Simulation summary

DFT-r2SCAN gives BaAlGe3 (Fmm2) a ħω_p of 5.72 eV, a vF,rms of 9.81 ×10⁵ m/s, an interconnect figure of merit ρλ of 16.2 ×10⁻¹⁶ Ω m², an ωp,min of 1.65 eV, a Drude plasma energy (maximum over directions) of 6.93 eV and a ρ × λ (best axis) of 11.2 ×10⁻¹⁶ Ω m².

DFT-r2SCAN gives Ba6IrAg3 (No. 14) an electronic density of states at the Fermi level N(EF) of 0.61 per eV per atom.

DFT-r2SCAN gives KNaSeO4 (I-4) an energy above hull (E_hull) of 58 meV atom⁻¹, an E_coh per atom of 3.73 eV/atom and a density of 2.39 g/cm³.

r2SCAN + SOC predicts that Sr3H5At (No. 63) has a hole-band spin splitting of 0.00 meV, a VB spin-splitting coefficient α of 0.00 eV Å, a magnitude of the conduction-band spin splitting of 0.00 meV and a linear spin-splitting coefficient of the conduction band of 0.00 eV Å.

r2SCAN+rVV10 predicts that Ca4Se3Cl2 (No. 12) has an energy above hull (E_hull) of 52 meV atom⁻¹, an E_coh per atom of 4.62 eV/atom and a density of 3.13 g/cm³.

DFT-r2SCAN predicts that LiCu3HfS4 (No. 215) has an electron effective mass m* of 0.81 m_0.

r2SCAN+U predicts that elpasolite Cs2KCrF6 has a n(F 2p) per atom summed over filled states of 5.7 and a VBM-referenced center of mass of the occupied F 2p partial DOS of -3.25 eV.

r2SCAN+rVV10 shifted to the HSE06 gap predicts that C30H26N12S2 (P-1) has a calculated optical absorption onset relative to Eg of 0.01 eV, an absorption threshold for vertical transitions at α = 10 μm⁻¹ of 3.51 eV, a direct absorption coefficient at 589 nm of 1.0 per μm and a photovoltaic efficiency limit of a 0.5 μm film from direct optical transitions of 18.7 %.